Calculated properties

Crystal	Symmetry	Theory	Remark	Result
La<sub>6</sub>SiP<sub>2</sub>S<sub>3</sub>	C2/m, No. 12	r²SCAN+rVV10	metallic, and in good metals electrons carry most of the heat	B/G 1.72; speed of longitudinal sound waves 5.13 km s⁻¹; transverse wave speed c<sub>T</sub> 2.94 km s⁻¹; average acoustic velocity 3.26 km s⁻¹; Debye characteristic temperature 324 K; κ<sub>L</sub>,min 0.68 W/m-K
Sr<sub>2</sub>Pt<sub>2</sub>Au	Immm, No. 71	r2SCAN	-	imaginary part of the dielectric constant due to interband transitions at 3 eV 7.7; imaginary part of the dielectric constant due to interband transitions at 5 eV 6.0